isolated Mo adatom on Cu(100) with 25% Mg in the top layer
functional: r2SCAN+rVV10
remark: the added element's arrangement is assumed
distance to the nearest Cu atom (at the easiest hop's saddle): 2.47 Å
height above the clean surface's outermost atom (at the easiest hop's saddle): 1.83 Å
Bader charge (at the easiest hop's saddle): -0.08 e
magnitude of its Hirshfeld spin moment (at the easiest hop's saddle): 4.54 μB